HSE predicts that the N$_\text{O}$-Zn$_\text{Al}$ associate in sapphire (Al$_2$O$_3$) (charge +1, spin 1/2, about C1 symmetry, nucleus: Al with 5 O at 1.85 to 1.96 Å and 1 N at 1.94 Å, 1.94 Å from the atom with the most spin) (remark: this charge is never the stable one; the isotropic part lacks core polarization) has a smallest-magnitude principal value of the ²⁷Al hyperfine tensor of -11.7 MHz, an intermediate-magnitude principal value of the ²⁷Al hyperfine tensor of -17.3 MHz and a principal ²⁷Al hyperfine coupling of largest magnitude of -17.9 MHz. GGA-PBEsol gives P solute at the Σ13(431)[$\bar{1}$11] symmetric tilt grain boundary of fcc Cu (number of solute atoms per unit GB area = 1.02 nm⁻²) (remark: the same calculation in r2SCAN missed its lab check) an E$_{seg}$ at the most stable site (reference: most stable site in bulk Cu, negative = bound) of -0.83 eV. r²SCAN predicts that a Zn atom (bonded to 3 O and 1 H; to 4 O without the defect; 1.88 Å from the defect) at an O vacancy holding one H (charge -1; as H on metal; the missing O was bonded to 1 Ga and 2 Zn; nearest metals Ga at 1.7 Å, Zn at 2.0 Å, Zn at 2.3 Å, Zn at 2.8 Å and Ga at 3.6 Å) in amorphous Ga-Zn oxide (Ga:Zn = 1:1) (remark: not checked against measurements; a learned potential made the glass; it may ionize in a larger cell; metals trap two of the electrons; without the cell's charged background, about 0.2 eV higher per unit of positive charge; with the core hole its sign may differ) has an initial-state Zn 1s binding energy relative to the average for zinc in the defect-free film of 0.34 eV and a defect-induced initial-state shift in the Zn 1s binding energy of the same atom of 1.15 eV. r2SCAN-D4//ωB97X-D3(BJ) predicts that the reactant complex of the gas-phase silylation RhCl3 + Si2Cl6 → Rh(SiCl3)Cl2 + SiCl4 (singlet) (remark: not checked against measurements; a ground state's spin is unsure) has a relative enthalpy ΔH at 298 K (isolated reactants taken as zero) of -66.9 kJ mol⁻¹. binary-encounter-Bethe (BEB) theory on Hartree-Fock orbitals with an ωB97M-V threshold gives gaseous Y(NCO)3 (name: tris(isocyanato)yttrium) (remark: not checked against measurements) a maximum of the total ionization cross section σ$_{ion}$(E) for electron collisions of 15.5 Å² and an E(σ$_{max}$) for electron-impact ionization of 93 eV. HSE06 ΔSCF on r2SCAN+rVV10 geometries predicts that an O atom (bonded to C, and to Hf of the surface) of intact adsorbed dicobalt hexacarbonyl tert-butylacetylene on F-terminated m-HfO$_2$($\bar{1}$11) (18.3 F nm⁻²) (at a coverage of 0.76/nm²) (remark: not checked against measurements; the surface is metastable, as it has a lower form; a bond of the surface opens; less sure, as electrons probably drifted into a level that the hole pulls down) has a core-level O 1s binding-energy shift (relative to O bonded to C in gaseous CCTBA) of 0.12 eV. harmonic transition-state theory on r2SCAN+rVV10//rev-vdW-DF2 predicts that the elementary step CH$_2$C(O)CHCO* + O* → CHC(O)CHCO* + OH* on Rh(100) (remark: the same calculation in rev-vdW-DF2 missed its lab check on barriers) has a base-10 logarithm of the per-site forward rate constant in s⁻¹ at 200 °C and unit coverages of -1.0, a base-10 logarithm of the per-site forward rate constant in s⁻¹ at 300 °C and unit coverages of 1.3, a base-10 logarithm of the per-site forward rate constant in s⁻¹ at 400 °C and unit coverages of 3.0 and a log10 of the backward rate constant in site⁻¹ s⁻¹ at 300 °C and unit coverages of 4.7. r2SCAN ΔSCF on HSE06 geometries gives an O atom (bonded to 2 Ge at 1.77 to 1.80 Å with an angle of 134°; 3.5 Å from the defect's centre; 0.3 Å into the Ge from the interface) at a Ge dangling bond (backed by three Ge) (charge -1; 2.0 Å into the Ge from the interface) in a stack of Ge(001) with an overlayer of GeO$_2$ (model 2) (remark: atoms' shifts narrowly missed their lab check; one small model of the interface; includes this model's interface dipole) an oxygen 1s binding energy minus its average over the interior of the amorphous GeO$_2$ lacking the defect of -1.60 eV. rev-vdW-DF2 predicts that the band of the C-H stretch of CH3 bonded to Al and Mo (the lower in wavenumber of 2 such; one mode per cell) at the reacting site after the step AlHMe2 → AlMe2* + H* on bare Mo(110) (1.1 nm² cell) (remark: the product may have lower forms) has a ⟨d⟩ of the stretching bonds of 1.128 angstrom. r²SCAN gives a Zn atom (with a share of the trapped electrons; neighbours O at 1.98, 2.06 and 2.13 Å; nearest metal Ga at 2.44 Å; 1.72 Å from the defect) at an O vacancy holding one H (charge -1; as H on metal; the missing O was bonded to 2 Ga and 2 Zn; nearest metals Ga at 1.6 Å, Zn at 1.7 Å, Zn at 2.0 Å, Ga at 2.5 Å and Zn at 3.4 Å) in a-InGaZnO$_4$ (cooling rate 3 K/ps) (remark: such values missed their lab check; a learned potential made the glass; it may ionize in a larger cell; metals trap two of the electrons, and in HSE06 such forms are almost never as stable as charge +1) a ⁶⁷Zn quadrupolar coupling constant C_Q of 19.9 MHz and a quadrupolar asymmetry parameter η$_Q$ of 0.09. HSE06-D3//r2SCAN+rVV10 gives NF$_3$ adsorbed on a freestanding MoS$_2$ monolayer with one S vacancy per 16 top-layer S sites (adsorbed without dissociation, 0.72/nm²) (remark: not checked against measurements; at best metastable, as a reacted form is lower in r2SCAN+rVV10) an energy of adsorption, negative when adsorption is favorable of -0.20 eV. HSE06 on r2SCAN geometries gives a Zn atom (bonded to 4 O at 1.91 to 2.02 Å) in amorphous In-Zn oxide (In:Zn = 1:5) (defect-free, quenched sample 4) (remark: such values missed their lab check; a learned potential made the glass) a ⁶⁷Zn quadrupolar coupling constant C_Q of -21.3 MHz. r2SCAN on HSE06 geometries gives the C$_\text{O}$-S$_\text{O}$ associate in β-Ga$_2$O$_3$ in No. 12 (charge +1, spin 1/2, on the O site with 3 Ga at a mean 1.91 Å and the O site with 3 Ga at a mean 1.91 Å, about C1 symmetry, nucleus: Ga with 3 O at 1.82 to 1.88 Å and 1 C at 1.94 Å, 1.94 Å from the atom with the most spin) (remark: this charge is never the stable one) a nuclear quadrupole coupling constant (NQCC) of gallium-69 of -30.6 MHz and a spin density integrated over the atom's Voronoi cell of 0.007 electrons. rev-vdW-DF2 predicts that SiBr3Cl adsorbed on Sc/Si-terminated ScSi(010) (axes c < a < b) (remark: this method missed its lab check on binding energies) has a ΔG of adsorption at 200 °C and a pressure of 10 Pa, harmonic adsorbate model of -2.00 eV, a ΔG of adsorption at 300 °C and a pressure of 10 Pa, harmonic adsorbate model of -1.76 eV and a ΔG of adsorption at 400 °C and a pressure of 10 Pa, harmonic adsorbate model of -1.52 eV. r²SCAN gives an In atom (bonded to 6 O; 3.64 Å from the defect) (the lower in shift of 2 such) at an O vacancy (charge 0; the missing O was bonded to 3 In; nearest metals In at 1.6 Å, In at 1.9 Å, In at 2.1 Å, In at 3.6 Å and In at 3.6 Å) in a-InZnO (In:Zn = 5:1) (remark: not checked against measurements; a learned potential made the glass; with the core hole its sign may differ) an initial-state In 1s binding energy relative to the average for indium in the defect-free film of -0.29 eV and a defect-induced initial-state shift in the In 1s binding energy of the same atom of -0.06 eV. r2SCAN on HSE06 geometries gives the N$_\text{P}$-V$_\text{In}$ associate in zinc-blende InP in No. 216 (charge -2, spin 1/2, about Cs symmetry, nucleus: P with 3 In at 2.55 to 2.56 Å, with the most spin) a spin density integrated over the atom's Voronoi cell of 0.720 electrons.